DFT results

We ran r²SCAN-D4//ωB97X-D3(BJ) on the dissociation of an isolated AsO₂F molecule into AsO₂ and F⁻ upon capture of a free electron (remark: not checked against measurements) and found that its thermochemical threshold energy at 0 K is 0.45 eV.
When vacancy-mediated Ni diffusion in RuAl [Pm3̄m] (occupying the Al lattice site, associated with a missing Al atom) is calculated with RPBE on r²SCAN geometries (remark: not checked against measurements; a lower, disordered structure isn't counted; an upper bound; activation energies built on it missed their lab check), the migration barrier (in all three dimensions) is 3.02 eV and the top of the highest hop in which the guest moves (above the lowest guest-vacancy pair) is 1.44 eV.
When the reaction O-H* + HfI4 → O-HfI3* + HI at a full inhibitor layer of acetylacetone (enol) (bound by Hacac + OH* → C5H7O2* + H2O; 3.3 per nm²) on a-HfO₂ slab with 6.7 surface OH per nm² (10 Pa gas pressure, 1.19 nm² cell) is calculated with transition-state theory on rev-vdW-DF2//r²SCAN+rVV10 (remark: not checked against measurements; a surface atom is drawn up, over an unknown barrier; one patch of a glass that a learned potential made; with estimated vibrations), the Arrhenius activation energy of desorption of the gaseous product (250 °C) is 0.37 eV and the log10 of the rate constant of desorption of the gaseous product in s⁻¹ (250 °C) is 12.0.
When Nᵢ-Si_Ga in wurtzite GaN (charge 0, Cs symmetry, local vibrational mode: the 3rd highest of 11, mostly of atoms other than the defect's N and Si) is calculated with PBEsol at r²SCAN's lattice, the harmonic wavenumber is 833 cm-1.
We ran r2SCAN on (O₂)_i in amorphous In–Ga–Zn–O (In:Ga:Zn = 3:1:1) (charge state 0, triplet O₂, neither O atom bonded to a metal) (remark: a learned potential made the glass) and found that its O-O bond length is 1.212 Å, its highest harmonic wavenumber of the defect's atoms, with the host held is 1518 cm-1 and its mean Bader charge of that O is -0.07 e.
We ran RPBE ΔSCF on r²SCAN+rVV10 geometries on a B atom (bonded to 3 Cl, and to Co of the surface) of intact adsorbed BCl3 on uncovered (111) face of CoSi₂ with a terminal silicon–cobalt–silicon trilayer (areal coverage of 0.91 per square nanometer) (remark: its lab check passed, but had no case like this; at best metastable, as a reacted form is lower) and found that its core-level B 1s binding energy (from the Fermi level, calibrated to one measured line) is 192.10 eV.
We ran RPBE on Zr3Al [Pm-3m] and found that its lattice constant a is 4.414 Å. As measured, it has a = 4.373 Å (L1_2).
We ran r²SCAN+rVV10 on layered hexagonal (held flat) Al0.67Sc0.33N with Be on 8.33% of the cation sites and O on 8.33% of the anion sites (stress-free, one quasi-random Al28Sc16Be4N44O4 cell) and found that its effective coordination number of Al is 4.4, its mean bond length of Al is 1.957 Å, its effective coordination number of Sc is 4.8, its mean bond length of Sc is 2.097 Å, its effective coordination number of Be is 3.2 and its mean bond length of Be is 1.794 Å.
We ran transition-state theory on HSE06-D3(BJ)//r²SCAN+rVV10 on the etch step CF3I(g) → CF3 (on 2 Mg and 1 O) + I (on 2 Mg) (CF3I breaking its C-I bond) on MgO(100) (clean surface) (1.41 nm² supercell) (remark: not checked against measurements; a lower path may exist) and found that its log10 of the rate of crossing the barrier in s⁻¹ (from the gas at 1 Torr, per free site, 25 °C) is -31.3, its log10 of the rate of crossing the barrier in s⁻¹ (from the gas at 1 Torr, per free site, 250 °C) is -17.3, its log10 of the rate of crossing the barrier in s⁻¹ (from the gas at 1 Torr, per free site, 600 °C) is -9.6, its log10 of the rate constant of crossing the barrier in s⁻¹ (from the adsorbed state, 25 °C) is -28.2, its log10 of the rate constant of crossing the barrier in s⁻¹ (from the adsorbed state, 250 °C) is -10.7 and its log10 of the rate constant of crossing the barrier in s⁻¹ (from the adsorbed state, 600 °C) is -1.4.
When gaseous Fe(acac)2⁻ (quartet, anion of: bis(acetylacetonato)iron) is calculated with B2GP-PLYP-D3(BJ)//ωB97X-D3(BJ) (remark: the doublet is spin-contaminated, so the true gap may differ much), the electronic energy of the doublet relative to the quartet is 0.63 eV.
We ran ωB97M-V/SMD//B3LYP-D4 on the Zr–N bond-breaking step in wet etching of surface-oxidized zirconium nitride by aqueous H₂O₂ (ZrF₃-NHZr(OH)₃ cluster, no O–O scission) (3 additional explicit water molecules, 1 M etchant, pathway in which the metal first binds the incoming group) (remark: this method missed its lab check; the metal has fewer neighbors than in many solids, so may react far more easily than its film; the metal may hold too few waters; ωB97M-V's barriers on metals are below measured ones; forms with a further bridge, which can be much lower, were left out) and found that its Gibbs energy barrier at 25 °C (largest rise from the reactants or any minimum reached first) is 52.9 kJ/mol and its log10 of the Eyring rate per bond in s⁻¹ (25 °C, 1 mol/L of etchant) is 3.5.
When F interstitial in low-density amorphous InGaZnO₄ (5.53 g/cm³) (site of a threefold-coordinated fluoride anion at charge -1, F bound to In at 2.20 and 2.20 Å and Zn at 2.30 Å, EF at the bottom of the conduction band, ½F₂ reference) is calculated with HISS (remark: a learned potential made the glass; not checked against measurements; one site in one model), the formation energy (charge -1) is -3.97 eV.